{"compound": "K5U2O4F9", "space_group": "C2/c", "method": "DFT-r2SCAN", "O 2p orbital occupancy per atom": 4.5, "VBM-referenced center of mass of the occupied O 2p partial DOS [eV]": -1.70, "F 2p orbital occupancy per atom": 5.6, "VBM-referenced center of mass of the occupied F 2p partial DOS [eV]": -1.96}
{"compound": "K4V2O5S2", "space_group": "C2/m", "method": "DFT-r2SCAN", "S 3p orbital occupancy per atom": 4.9, "VBM-referenced center of mass of the occupied S 3p partial DOS [eV]": -1.20}
{"compound": "CsBeGaI4", "space_group": "P21/m", "method": "r²SCAN+rVV10", "Cs 5p orbital occupancy per atom": 6.0, "VBM-referenced center of mass of the occupied Cs 5p partial DOS [eV]": -7.91, "Ga 4s orbital occupancy per atom": 2.0, "VBM-referenced center of mass of the occupied Ga 4s partial DOS [eV]": -3.30, "Ga 4p orbital occupancy per atom": 1.0, "I 5p orbital occupancy per atom": 5.3}
{"compound": "Ba3LaY2Te6", "space_group": "C2/m", "method": "r²SCAN+rVV10", "Ba 5p orbital occupancy per atom": 6.0, "DOS-weighted average of E − EF over occupied Ba 5p states [eV]": -14.73, "La 5d orbital occupancy per atom": 2.2, "La 4f orbital occupancy per atom": 0.2, "DOS-weighted average of E − EF over occupied La 4f states [eV]": -2.54, "Y 4d orbital occupancy per atom": 2.1}
{"compound": "KCoIrCl6", "space_group": "C2", "method": "r²SCAN+U+rVV10", "Cl 3p orbital occupancy per atom": 5.5, "VBM-referenced center of mass of the occupied Cl 3p partial DOS [eV]": -3.24}
{"compound": "Na2ZnSnO4", "space_group": "P2/m", "method": "DFT-r2SCAN", "O 2p orbital occupancy per atom": 5.2, "VBM-referenced center of mass of the occupied O 2p partial DOS [eV]": -2.54}
{"compound": "Ag6MgS4", "space_group": "P42/nmc", "method": "DFT-r2SCAN", "Ag 4d orbital occupancy per atom": 9.8, "VBM-referenced center of mass of the occupied Ag 4d partial DOS [eV]": -3.62, "S 3p orbital occupancy per atom": 5.1, "VBM-referenced center of mass of the occupied S 3p partial DOS [eV]": -3.14}
{"compound": "ZrTa2Ru3", "space_group": "P4/mmm", "method": "DFT-r2SCAN", "Zr 4d orbital occupancy per atom": 2.9, "DOS-weighted average of E − EF over occupied Zr 4d states [eV]": -2.43, "Ta 5d orbital occupancy per atom": 3.7, "DOS-weighted average of E − EF over occupied Ta 5d states [eV]": -3.75, "Ru 4d orbital occupancy per atom": 7.3, "DOS-weighted average of E − EF over occupied Ru 4d states [eV]": -3.31}